AM05 run on YCdAl4 in F-43m finished: density of electronic states g(E) within roughly 0.2 eV on either side of the Fermi level = 0.716 states/eV per atom
TASK run on NaLiBa2Nb4O12 in I4/mmm finished: density of electronic states g(E) within roughly 0.4 eV on either side of the Fermi level = 0.177 states/eV per atom